Computed values

Q: What does transition-state theory on ωB97M-V//r2SCAN+rVV10 with a CCSD(T) cluster correction give for the reaction H(g) + F* → HF(g) (abstraction by a radical) at a surface C atom at a step's edge on otherwise H-passivated 4H-SiC(0001) surface with bilayer-high steps (H on an adjacent C, 2.62 nm² surface cell) (remark: r2SCAN+rVV10 missed its lab check on barriers; a barrierless path may exist)?
A: The log10 of the reaction rate per free site in s⁻¹ from the gas at 1 Torr and 1100 °C is 2.6, the log10 of the reaction rate per free site in s⁻¹ from the gas at 1 Torr and 1350 °C is 3.1 and the log10 of the reaction rate per free site in s⁻¹ from the gas at 1 Torr and 1600 °C is 3.5.